Within DFT (r2SCAN), the sodium aluminum oxide Na2Al4O7 (P-1) is found to have a static dielectric constant of 13.1.
Within r2SCAN+U, the titanium ruthenium oxide Ti2RuO6 (P42/mnm) is found to have a shear modulus of 109 GPa and an elastic modulus (E) of 283 GPa.
Within hybrid DFT (HSE06), TlCuHfTe3 (P21/m) is found to have a computed energy band gap of 0.70 eV.
NaNO (C2/m) was studied in hybrid DFT (HSE06), where its computed energy band gap equals 3.76 eV.
Within r2SCAN+DMFT at 600 K with U = 7.5 eV, J = 0.82 eV and a fixed double counting, the manganese nickel aluminum boride Mn2NiAl2B2 (Cmmm) (u: 7.5, j: 0.82, double counting: fixed, bands: r2scan, kelvin: 600) is found to have a relative change in ρ at one-tenth of the assumed scattering rate of 61 %.
CuBeF4 (C2/c) was studied in r2SCAN+U, where its formation energy equals -2.67 eV atom⁻¹.
Within DFT (r2SCAN), Y6Sc7Te8Se6 (10-11) (R-3) is found to have an E_vac − EF of 3.22 eV.
NH4In4I5 (Cmm2) was studied in DFT (r2SCAN), where its optical dielectric constant calculated with r2SCAN equals 6.76.
Within DFT (r2SCAN), Co4Zn9 (I-43m) is found to have a computed energy band gap of 0.00 eV.
Within r2SCAN+rVV10, Al5SbTe2 (I-42m) is found to have a formation energy of -0.09 eV atom⁻¹.
Within DFT (r2SCAN), the Ca-Fe-Co compound CaFe2Co2 (I4/mmm) is found to have a computed energy band gap of 0.00 eV.
Within Boltzmann equation in PET-MAD, on a structure that the potential relaxed and DFT didn't, LaMg2SbO6 (R3) (temperature: 300, grain: 20) is found to have a coherence fraction κC/κL at 300 K (MLIP, BTE) of 6.80 %, a relative contribution of four-phonon processes to the scattering of heat-carrying modes at 300 K, from the Boltzmann transport equation with a machine-learned potential of 4.1 %, a Λ50 at 300 K (phonon BTE, MLIP) of 51.0 nm, an a-axis lattice thermal conductivity at 300 K (BTE, machine-learned potential) of 4.81 W/m·K, a lattice thermal conductivity along the b axis at 300 K from the Boltzmann transport equation with a machine-learning potential of 4.81 W/m·K and a κph ∥ c (300 K, BTE, ML potential) of 3.92 W/m·K.
Within hybrid DFT (HSE06), Cs4Be2SnGeTe8 (F222) is found to have a computed energy band gap of 1.73 eV.
the Fe-Ni compound Fe2Ni (P-3m1) was studied in DFT (r2SCAN), where its formation energy equals 0.00 eV atom⁻¹.
B19 AuCd was studied in DFT (r2SCAN), where its formation energy equals -0.21 eV atom⁻¹. When AuCd (phase not stated) is measured, the formation enthalpy is -9.28 kcal/mol (298.15 K).
the Ca-La-Rh compound Ca3LaRh4 (R-3m) (gap: HSE06, wavelength: 365, period: 100, width: 30, height: 150) was studied in Meep, on r2SCAN, where its wire-grid extinction ratio (ER) at λ = 365 nm equals 16.9 dB and its 365 nm transmittance as a wire-grid polarizer equals 62 %.
Within HSE06+D3, CuAu-ordered Ga2SbAs (P-4m2) is found to have an average volume per atom of 24.8 Å³/atom.
ZnIn4ON4 (Cmc21) was studied in r2SCAN+rVV10, where its B0 equals 140 GPa.
Within a switching path (energies and Berry phases in r2SCAN+U), molybdenum trioxide (MoO3) (Pc) is found to have an ideal polarisation reversal field of 7.0 MV/cm.
Within r2SCAN+U, the copper americium oxide CuAmO2 (R-3m) is found to have a crystal density of 8.35 g/cc and an E_hull (compound itself excluded from the hull) of 132 meV per atom.
Within Boltzmann transport at a constant relaxation time (r2SCAN's bands fitted to HSE06's, with spin-orbit coupling), AgP3Se6 (C2) is found to have a maximum n-type power factor at 600 K (τ = 10 fs) of 19.2 μW/(cm K²), an n-type PF_max (best axis, 600 K, τ = 10 fs) of 26.0 μW/(cm K²), a maximum p-type power factor at 600 K (τ = 10 fs) of 11.7 μW/(cm K²), a best-axis power factor S²σ at optimal hole doping at 600 K for a relaxation time of 10 fs of 17.1 μW/(cm K²), a m*_cond (n-type, n = 10²¹ cm⁻³, T = 600 K) of 1.08 m_0 and a CRTA Seebeck coefficient α at an n-type doping level of 10²¹ cm⁻³ and 600 K of -81 uV/K.
Within hybrid DFT (HSE06), AsP7 (P1) is found to have a magnetic moment per atom of 0.00 μB/atom.
Within DFT (r2SCAN), the (110) surface of half-Heusler LiCaP (F-43m) is found to have an ionization potential of 4.08 eV.
Within r2SCAN with spin-orbit coupling, by independent particles and with the shift to HSE06's gap, at long wavelengths, Zn4Sn2SeS3Cl8 (P2/c) (gap: HSE06, wavelength: 589, thickness: 500) is found to have a n(0) (IPA, with SOC) of 2.02 and a static birefringence Δn (IPA, with SOC) of 0.027.
Within DFT (r2SCAN), BaCaMgWN4 (Pca21) is found to have a magnetic moment per atom of 0.00 μB/atom.
Within Boltzmann transport with scattering in proportion to the density of states (r2SCAN's bands fitted to HSE06's, with spin-orbit coupling), the Sr-Sn-Bi compound SrSnBi2 (I-42d) (temperature: 300, bands: hse06) is found to have a thermopower of the undoped material at 300 K with DOS-proportional scattering of 37 uV/K.
wurtzite aluminum nitride (P63mc) (temperature: 300) was studied in Boltzmann equation in the hybrid HSE06, where its HSE06 lattice thermal conductivity κ_lat at 300 K, averaged over x, y and z equals 332.8 W/m·K, its phonon thermal conductivity κph in the direction where it is lowest, from the Boltzmann equation with HSE06 at 300 K equals 311.59 W/m·K, its ratio of κL along the most conductive direction to that along the least conductive at 300 K (Boltzmann transport, HSE06) equals 1.10, its HSE06 mean relative line width of the phonon modes at 300 K from the Peierls-Boltzmann equation equals 0.19 % and its relative weight of the Wigner coherence term in κ_lat at 300 K (BTE with the HSE06 hybrid functional) equals 0.03 %. When it is measured, the thermal conductivity is 260 W/(m K) (ceramic, >99.8% purity).
Within HSE06 with spin-orbit coupling where it matters, over all directions, hafnium oxysulfide (HfOS) (I4/m) (carriers: electrons) is found to have an effective mass of electrons of 1.12 m_0.
Within DFT (PBEsol), La4InS3 (Pm-3m) is found to have a shear modulus of 40 GPa and an elastic modulus (E) of 100 GPa.
NaSm3SiS7 (P63) was studied in hybrid DFT (HSE06) (remark: 4f levels left out), where its computed Eg (direct) equals 3.07 eV.
MgPt2O4 (P42/mmc) was studied in DFT (r2SCAN), where its computed energy band gap equals 0.00 eV.
Within Boltzmann equation in r2SCAN, CsTlBa2V2O8 (P21) is found to have a relative coherence contribution to the lattice thermal conductivity at 300 K (BTE, r2SCAN) of 49.28 %, a ratio of κL in the most conductive direction to that in the least conductive at 300 K (Boltzmann transport, r²SCAN) of 1.25, a lowest directional κL at 300 K (r2SCAN, phonon BTE) of 0.47 W/m·K, a mean relative phonon linewidth at 300 K (BTE, r2SCAN) of 6.22 % and a r²SCAN-calculated mean κph at 300 K of 0.54 W/m·K.